DFT results

crystal; symmetry; system; method; remark; result
RhCl2* → RhCl* + Cl* on Rh(211) precovered with 3.7 P/nm²; -; 1.07 nm² cell; r2SCAN+rVV10//rev-vdW-DF2; "this method puts whole depositions too far uphill; the slab's lower magnetic state isn't used"; energy of reaction with all species adsorbed separately -0.44 eV
theta-Al2O3; -; migration of the Fe_Al–V_Al pair, path: the lowest for long-range travel along one line, charge -3; r²SCAN; not checked against measurements; barrier height for migration 2.54 eV
reaction SiH3CH3* → CH3* + SiH3* on Co/Si-terminated CoSi(100) precovered with 4.3 PF3 per nm²; -; 1.17 nm² cell; r2SCAN+rVV10//rev-vdW-DF2; "the same calculation in rev-vdW-DF2 missed its lab check on clean surfaces' barriers; the slab's lower magnetic state isn't used"; "forward activation barrier from the adsorbed reactant 1.31 eV; reverse activation energy relative to the separately adsorbed products 1.44 eV; ETS relative to the gas-phase reactant 0.00 eV"
transition state of the gas-phase reaction Ru(acac)2(CO) + C6H5OH → RuH(OC6H5)(acac)2(CO); -; "singlet path; second reactant: a molecular model of a phenolic hydroxyl; surface modeled: an oxidised carbon mask, or a resist; acac: acetylacetonate"; ωB97X-D3(BJ); -; "imag. freq. (abs. value) 245 cm⁻¹; r_C–H (extra reactant–reactant bond) 1.38 Å; Mayer bond order (MBO) of the additional C–H bond linking the reactants 0.36; net Hirshfeld charge on the first reactant moiety 0.36 e"
a shorted capacitor of polar (Pca21) Hf0.5Zr0.5O2 (111) between Pt(111) electrodes; -; 6 cation planes thick, ordered alloy, fcc Pt strained to fit the film, abrupt single-domain model, polarization counted from cubic fluorite, with 1/2 O removed and 1/2 N added for each outermost cation at its top interface; PBEsol on r2SCAN+rVV10 geometries; "not checked against measurements; an electrode reconstructed; an energy is sensitive to the k-mesh"; energy difference between polarization states (up minus down) 0.22 J m⁻²
a 2-atom In cluster on Mo(110), with half a layer of O in threefold hollows (2×1); -; lowest form found, unreacted with the surface; GGA-PBEsol; the same calculation in r2SCAN+rVV10 missed its lab check; "binding energy per atom relative to isolated adatoms (positive = bound) 0.09 eV; adatom detachment energy (one atom, final state an isolated adatom) 0.17 eV; Eb/n relative to isolated gas-phase atoms (positive = bound) 2.81 eV"
Ge(100)-(2×1), with one F on each dimer atom; -; etch step F2(g) → F (on a further Ge and a further Ge) + F (on the site's neighbour Ge), with the surface's Ge-Ge parted (the first reaction of F2 near the Ge-Ge back bond of (*Ge)2(*GeF)GeF), 1.28 nm² cell; transition-state theory on RPBE//r2SCAN+rVV10; "r2SCAN+rVV10 missed its lab check on barriers; another bond may react more easily"; "log10(r/s⁻¹) for barrier crossing per vacant site from the gas at 1 Torr and 25 °C -1.6; log10(r/s⁻¹) for barrier crossing per vacant site from the gas at 1 Torr and 250 °C 0.5; log10(r/s⁻¹) for barrier crossing per vacant site from the gas at 1 Torr and 600 °C 1.7"
ZnInGaO4; R3m; Co at the In position (Co_In), ordered model, neutral, 1e20 defects/cm³, 300 K, relaxation-time approximation; r2SCAN + T-matrix and Boltzmann transport; "this method missed its lab check; the real, disordered material conducts heat much less well"; phonon mean free path at 50% cumulative thermal conductivity 180 nm